{"formula": "TiSi3O8", "sg": "P-3m1", "case": "P3m1 order with 20% unlike pairs", "xc": "r2SCAN meta-GGA", "remark": "doubtful: it includes the strain energy of another functional's geometry", "energy relative to the P3m1 order with 50% unlike pairs [meV/atom]": 14.93}